Simulation summary

chalcopyrite CdSnP2 [I-42d], +1.5% shear strain between [110] and [001] by DFT-PBEsol -> lowest optical phonon frequency at Γ (imaginary shown as negative) 56.21 cm^-1
LuCuSi [P63mc], +2% biaxial strain in the (0001) plane by r2SCAN+SOC -> D(E) averaged from about 0.2 eV below to about 0.2 eV above E_F 0.140 states/eV per atom, strain energy 7.654 meV/atom, mean in-plane stress (negative in compression) 3.727 GPa
Sc₅BN₆ [No. 10] by DFT-HSE06 -> conduction-band effective mass 0.27 m_e
SiSn [No. 166], +1% strain applied along the [0001] axis by DFT-PBEsol -> D(E) averaged from about 0.2 eV below to about 0.2 eV above E_F 0.268 states/eV per atom, mean Fermi velocity ⟨v_F⟩ 4.937 10⁵ m/s, strain energy 0.760 meV/atom, uniaxial stress (tension positive) 0.885 GPa
Cd₂Na₂RbCsO₄ [No. 8] by DFT-HSE06 (remark: doubtful: it includes the strain energy of another functional's geometry) -> formation energy referenced to the C2/m phases of CsNaCdO₂ and RbNaCdO₂ 1.836 meV/atom
Pt₃SnO₈ [No. 12] by DFT-r2SCAN -> longitudinal acoustic velocity (polycrystalline average) 5.767 km s⁻¹, transverse sound velocity v_t of the polycrystalline aggregate 3.033 km s⁻¹, elastic Debye temperature θ_D 451.8 K
Hf₂SSe₂Te [No. 156], -0.75% strain applied along the [11-20] axis by r2SCAN+D3(BJ) -> unit-cell parameter a 3.765 Å, length of lattice vector c 12.61 Å, volumetric mass density 7.268 g/cm³, average distance from each atom to its closest neighbor 2.656 Å, shortest Se–neighbor distance in the first coordination shell 2.641 Å, largest Se–ligand distance in the first coordination shell 2.689 Å
NiCo₂Ge₂ [No. 160], at 12 GPa by r2SCAN-L -> D(E) averaged from about 0.2 eV below to about 0.2 eV above E_F 0.487 states/eV per atom
palmierite-type strontium orthovanadate by HSE06+BSE -> ground-state direct-exciton binding energy 1.926 eV, energy of the first bright exciton 3.600 eV, n_BSE(589 nm) 2.023
SnSi7 [I-42m], on the lattice of GeSi7 by DFT-PBEsol -> theoretical min. direct gap 0.409 eV
lithium orthotantalate [No. 121], at the lattice parameters of Li₃VO₄ by PET-OMat-S (machine-learned potential) (remark: without LO-TO splitting) -> ω_max(Γ) 830 cm^-1
NbNi2Ag [P4/mmm] by MACE-MPA-0 (machine-learned potential) -> second-order elastic constant C44 75.69 GPa, ν_H 0.339, longitudinal acoustic velocity (polycrystalline average) 4.672 km s⁻¹, transverse sound velocity v_t of the polycrystalline aggregate 2.306 km s⁻¹, elastic Debye temperature θ_D 315.0 K
manganese metal [No. 166], -2% (0001) biaxial strain by DFT-r2SCAN -> D(E) averaged from about 0.2 eV below to about 0.2 eV above E_F 1.281 states/eV per atom, mean Fermi velocity ⟨v_F⟩ 3.095 10⁵ m/s, strain energy 17.89 meV/atom, mean in-plane stress (negative in compression) -14.35 GPa
Zr₂Ti [No. 191] by DFT-PBEsol -> theoretical bandgap energy 0.0 eV
Cu3VS2Te2 [Cmm2] by DFT-PBEsol -> lowest optical phonon frequency at Γ (imaginary shown as negative) 69.41 cm^-1
HgTa₃ [No. 223] by DFT-PBEsol -> lowest optical phonon frequency at Γ (imaginary shown as negative) 63.75 cm^-1